tetragonal Co3 Fe4 Ni1 in P4/mmm (+1.5% uniaxial deformation along [110]) was studied in WC, where its calculated VBM–CBM gap equals 0.00 eV.
Within GFN1-xTB (tight binding), GeSi2N4 in R3m (-1.5% uniaxial strain along [0001]) is found to have a calculated VBM–CBM gap of 2.72 eV.
Within HSE06@PBE, monoclinic Ge1 In2 O7 Si1 in Cm ((001) biaxial strain, ε = -1%) is found to have a calculated VBM–CBM gap of 4.20 eV.
tetragonal Cl3 K2 Na1 in I4/mmm ((001) biaxial strain, ε = -2%) was studied in HSE06@PBE, where its calculated VBM–CBM gap equals 6.25 eV.